Calculated properties

When a Ti–H defect pair (Ti_Hf–H_i) in ferroelectric orthorhombic HfO2 (charge -2, spin 1/2, about C1 symmetry, nucleus: Hf with 7 O at 2.05 to 2.22 Å, 3.4 Å from the atom with the most spin) is calculated with r²SCAN on HSE06 geometries (remark: hardly checked against measurements for such a metal; the electron may be partly the host's own; the isotropic part lacks core polarization), the ¹⁷⁷Hf Fermi contact hyperfine interaction is 6.20 MHz and the ¹⁷⁷Hf dipolar HFC A_dip (A∥ = A_iso + 2A_dip) is -0.14 MHz.